First-principles data

BaPt3 (space group R-3m); r2SCAN (remark: metallic, and in good metals electrons carry most of the heat); electronic thermal conductivity κ_e at room temperature estimated using the Wiedemann-Franz law: 57 W m⁻¹ K⁻¹; K/μ: 2.58; longitudinal wave velocity: 3.31 km s⁻¹; transverse sound velocity: 1.67 km s⁻¹; average speed of sound: 1.88 km s⁻¹; Θ_D: 192 K; minimum lattice contribution to the thermal conductivity: 0.44 W m⁻¹ K⁻¹
MgPdPtAl (space group F-43m); r2SCAN (remark: metallic, and in good metals electrons carry most of the heat); electronic thermal conductivity κ_e at room temperature estimated using the Wiedemann-Franz law: 110 W m⁻¹ K⁻¹; K/μ: 3.83; longitudinal wave velocity: 4.57 km s⁻¹; transverse sound velocity: 2.01 km s⁻¹; average speed of sound: 2.27 km s⁻¹; Θ_D: 275 K; minimum lattice contribution to the thermal conductivity: 0.79 W m⁻¹ K⁻¹
ZrZn2Ge2 (space group Cmcm); r2SCAN (remark: metallic, and in good metals electrons carry most of the heat); electronic thermal conductivity κ_e at room temperature estimated using the Wiedemann-Franz law: 21 W m⁻¹ K⁻¹; K/μ: 2.10; longitudinal wave velocity: 4.92 km s⁻¹; transverse sound velocity: 2.66 km s⁻¹; average speed of sound: 2.96 km s⁻¹; Θ_D: 346 K; minimum lattice contribution to the thermal conductivity: 0.88 W m⁻¹ K⁻¹
WN (space group Pm-3m); r2SCAN (remark: metallic, and in good metals electrons carry most of the heat); electronic thermal conductivity κ_e at room temperature estimated using the Wiedemann-Franz law: 38 W m⁻¹ K⁻¹; K/μ: 1.53; longitudinal wave velocity: 7.00 km s⁻¹; transverse sound velocity: 4.14 km s⁻¹; average speed of sound: 4.59 km s⁻¹; Θ_D: 605 K; minimum lattice contribution to the thermal conductivity: 1.7 W m⁻¹ K⁻¹
Li2CuAs (space group P6_3/mmc); r2SCAN (remark: metallic, and in good metals electrons carry most of the heat); electronic thermal conductivity κ_e at room temperature estimated using the Wiedemann-Franz law: 19 W m⁻¹ K⁻¹; K/μ: 1.36; longitudinal wave velocity: 5.12 km s⁻¹; transverse sound velocity: 3.12 km s⁻¹; average speed of sound: 3.44 km s⁻¹; Θ_D: 417 K; minimum lattice contribution to the thermal conductivity: 1.0 W m⁻¹ K⁻¹
Zr3O (space group R32); r2SCAN (remark: metallic, and in good metals electrons carry most of the heat); electronic thermal conductivity κ_e at room temperature estimated using the Wiedemann-Franz law: 7.2 W m⁻¹ K⁻¹; K/μ: 2.11; longitudinal wave velocity: 5.85 km s⁻¹; transverse sound velocity: 3.15 km s⁻¹; average speed of sound: 3.52 km s⁻¹; Θ_D: 400 K; minimum lattice contribution to the thermal conductivity: 0.99 W m⁻¹ K⁻¹
CaPdPb (space group P-62m); r2SCAN (remark: metallic, and in good metals electrons carry most of the heat); electronic thermal conductivity κ_e at room temperature estimated using the Wiedemann-Franz law: 18 W m⁻¹ K⁻¹; K/μ: 2.50; longitudinal wave velocity: 3.43 km s⁻¹; transverse sound velocity: 1.75 km s⁻¹; average speed of sound: 1.96 km s⁻¹; Θ_D: 205 K; minimum lattice contribution to the thermal conductivity: 0.47 W m⁻¹ K⁻¹
RhPt2 (space group I4/mmm); r2SCAN (remark: metallic, and in good metals electrons carry most of the heat); electronic thermal conductivity κ_e at room temperature estimated using the Wiedemann-Franz law: 64 W m⁻¹ K⁻¹; K/μ: 2.60; longitudinal wave velocity: 4.56 km s⁻¹; transverse sound velocity: 2.30 km s⁻¹; average speed of sound: 2.57 km s⁻¹; Θ_D: 311 K; minimum lattice contribution to the thermal conductivity: 0.84 W m⁻¹ K⁻¹
CaPt3P (space group P4/nmm); r2SCAN (remark: metallic, and in good metals electrons carry most of the heat); electronic thermal conductivity κ_e at room temperature estimated using the Wiedemann-Franz law: 10 W m⁻¹ K⁻¹; K/μ: 2.50; longitudinal wave velocity: 4.36 km s⁻¹; transverse sound velocity: 2.23 km s⁻¹; average speed of sound: 2.50 km s⁻¹; Θ_D: 286 K; minimum lattice contribution to the thermal conductivity: 0.72 W m⁻¹ K⁻¹
BaLaMg4 (space group F-43m); r2SCAN (remark: metallic, and in good metals electrons carry most of the heat); electronic thermal conductivity κ_e at room temperature estimated using the Wiedemann-Franz law: 12 W m⁻¹ K⁻¹; K/μ: 1.71; longitudinal wave velocity: 3.96 km s⁻¹; transverse sound velocity: 2.27 km s⁻¹; average speed of sound: 2.52 km s⁻¹; Θ_D: 239 K; minimum lattice contribution to the thermal conductivity: 0.48 W m⁻¹ K⁻¹
IrPtSn4 (space group P4/mmm); r2SCAN (remark: metallic, and in good metals electrons carry most of the heat); electronic thermal conductivity κ_e at room temperature estimated using the Wiedemann-Franz law: 72 W m⁻¹ K⁻¹; K/μ: 3.00; longitudinal wave velocity: 3.98 km s⁻¹; transverse sound velocity: 1.91 km s⁻¹; average speed of sound: 2.15 km s⁻¹; Θ_D: 229 K; minimum lattice contribution to the thermal conductivity: 0.55 W m⁻¹ K⁻¹
TbNiAl2 (space group Cmcm); r2SCAN (remark: metallic, and in good metals electrons carry most of the heat); electronic thermal conductivity κ_e at room temperature estimated using the Wiedemann-Franz law: 33 W m⁻¹ K⁻¹; K/μ: 1.57; longitudinal wave velocity: 5.32 km s⁻¹; transverse sound velocity: 3.12 km s⁻¹; average speed of sound: 3.46 km s⁻¹; Θ_D: 395 K; minimum lattice contribution to the thermal conductivity: 0.94 W m⁻¹ K⁻¹
Sc3ZnO (space group Pm-3m); r2SCAN (remark: metallic, and in good metals electrons carry most of the heat); electronic thermal conductivity κ_e at room temperature estimated using the Wiedemann-Franz law: 31 W m⁻¹ K⁻¹; K/μ: 1.31; longitudinal wave velocity: 7.09 km s⁻¹; transverse sound velocity: 4.36 km s⁻¹; average speed of sound: 4.81 km s⁻¹; Θ_D: 564 K; minimum lattice contribution to the thermal conductivity: 1.4 W m⁻¹ K⁻¹
Ti2NbC (space group C2/m); r2SCAN (remark: metallic, and in good metals electrons carry most of the heat); electronic thermal conductivity κ_e at room temperature estimated using the Wiedemann-Franz law: 17 W m⁻¹ K⁻¹; K/μ: 2.79; longitudinal wave velocity: 6.33 km s⁻¹; transverse sound velocity: 3.12 km s⁻¹; average speed of sound: 3.50 km s⁻¹; Θ_D: 429 K; minimum lattice contribution to the thermal conductivity: 1.2 W m⁻¹ K⁻¹
LaZrAs (space group P4/nmm); r²SCAN+rVV10 (remark: metallic, and in good metals electrons carry most of the heat); r²SCAN Wiedemann-Franz electronic thermal conductivity κ_el at room temperature: 14 W m⁻¹ K⁻¹; K/μ: 1.78; longitudinal wave velocity: 4.53 km s⁻¹; transverse sound velocity: 2.56 km s⁻¹; average speed of sound: 2.85 km s⁻¹; Θ_D: 291 K; minimum lattice contribution to the thermal conductivity: 0.63 W m⁻¹ K⁻¹
Ni3InGa2 (space group P6/mmm); r2SCAN (remark: metallic, and in good metals electrons carry most of the heat); electronic thermal conductivity κ_e at room temperature estimated using the Wiedemann-Franz law: 82 W m⁻¹ K⁻¹; K/μ: 1.89; longitudinal wave velocity: 5.39 km s⁻¹; transverse sound velocity: 3.00 km s⁻¹; average speed of sound: 3.34 km s⁻¹; Θ_D: 406 K; minimum lattice contribution to the thermal conductivity: 1.1 W m⁻¹ K⁻¹